Formula, Symmetry, Case, Method, Remark, Result
Mg2Cd4SSe5, P1, -, r²SCAN, -, bulk modulus K 53 GPa
CaPdCuZn(11-20) surface, R3m, 4.3 Å film, HSE06, doubtful, work function φ 3.85 eV